DFT results

Within r²SCAN, Zr₃TiTa₄Si₄ (Amm2) is found to have a density of 9.011 g/cm³, a mean distance to the nearest neighbour of 2.730 Å, a lattice constant a of 5.407 Å, a lattice constant b of 5.407 Å, a lattice constant c of 14.60 Å and a mean distance from Zr to its 5 nearest neighbours of 2.774 Å.
InAlS₂ (C2/c) was studied in PBEsol, where its density equals 3.680 g/cm³, its mean distance to the nearest neighbour equals 2.432 Å, its lattice constant a equals 9.813 Å, its lattice constant b equals 8.042 Å, its lattice constant c equals 5.883 Å and its β of the conventional cell equals 126.8 °.